DFT results

[r2SCAN ΔSCF on r2SCAN+rVV10 geometries] dried a-SiO₂ with strained, exposed Si atoms and 1.4 free OH groups per nm², C atom (in C6H16HfN2; bonded to 3 H and C; one of 2 alike) of reacted Hf(NEtMe)4 (split into C6H16HfN2 (on O and Si) and 2 × C3H8N (on Si)), coverage 0.69 per nm² (remark: its lab check passed, but had no case like this; one small patch, and a learned potential made the glass; the surface is metastable, as it has a lower form; other products may be lower): core-level C 1s binding energy (from the vacuum level of the adsorbate-free surface, calibrated to one measured line) = 290.03 eV